Simulation summary

1. Au2Ga2Sr in P4/nmm: LDA DOS within ~0.2 eV of EF 0.433 states/eV per atom
2. BaMn4P4Y in P4/mmm, 3 GPa: PBEsol DOS within ~0.2 eV of EF 0.754 states/eV per atom, electron spin polarization in an energy window around EF -29.19 %, largest local spin magnetic moment μ_spin 1.319 Bohr magnetons, MAE per atom (> 0 for easy axis) 0.087 meV atom⁻¹, magnetocrystalline anisotropy energy density (positive for an easy axis) 0.897 MJ/m³, μ_orb of the most magnetic element 0.013 Bohr magnetons
3. delta-AuSn, (0001) biaxial strain, ε = -1%: LDA (VWN) DOS within ~0.2 eV of EF 0.329 states/eV per atom, average band velocity magnitude at EF 11.61 10⁵ m/s
4. WAlO4 in Cmmm, +0.75% uniaxial strain along [010]: vdW-DF-cx DOS within ~0.2 eV of EF 0.221 states/eV per atom
5. FeIr3 in P6_3/mmc, cell parameters taken from WIr3: HISS DOS within ~0.2 eV of EF 0.518 states/eV per atom, electron spin polarization in an energy window around EF -4.76 %, largest local spin magnetic moment μ_spin 3.712 Bohr magnetons
6. Al5PdY in P4/mmm: LDA+U DOS within ~0.2 eV of EF 0.307 states/eV per atom
7. Au4O5Te in I4mm: r2SCAN DOS within ~0.2 eV of EF 0.258 states/eV per atom
8. Mn2Ti7 in C2/m, under biaxial strain of +1.6% in the (001) plane, other dimensions fixed: vdW-DF-C09 DOS within ~0.2 eV of EF 1.061 states/eV per atom
9. Mn4NiTa5 in P4/mmm, (001) biaxial strain, ε = +3%: vdW-DF-C09 (remark: doubtful) DOS within ~0.2 eV of EF 0.631 states/eV per atom
10. Al2CCe2Ru2 in C2/m: HSEsol DOS within ~0.2 eV of EF 0.459 states/eV per atom, electron spin polarization in an energy window around EF 0.96 %, largest local spin magnetic moment μ_spin 0.940 Bohr magnetons
11. HfSbV in I4/mmm, (110) biaxial strain, ε = +1%: r2SCAN DOS within ~0.2 eV of EF 0.522 states/eV per atom, E(ε) − E(0) 4.004 meV atom⁻¹, mean in-plane normal stress in the tension-positive convention 3.249 GPa
12. Ga2Nb3W3 in R32: LDA DOS within ~0.2 eV of EF 1.015 states/eV per atom
13. A15 trimolybdenum silicide, uniaxial strain ∥ [001]: -4.5%: r2SCAN (remark: doubtful) DOS within ~0.2 eV of EF 0.468 states/eV per atom
14. ordered Mg0.25Zn0.75Pt in I4/mmm, (100) biaxial strain, ε = +1.2%: r2SCAN DOS within ~0.2 eV of EF 0.222 states/eV per atom, E(ε) − E(0) 2.659 meV atom⁻¹, mean in-plane normal stress in the tension-positive convention 2.405 GPa
15. BaGe2Sm in Cmcm: PBEsol DOS within ~0.2 eV of EF 2.747 states/eV per atom, electron spin polarization in an energy window around EF 86.88 %, largest local spin magnetic moment μ_spin 5.629 Bohr magnetons
16. CdPd7 in Fm-3m: r2SCAN (remark: doubtful) DOS within ~0.2 eV of EF 1.510 states/eV per atom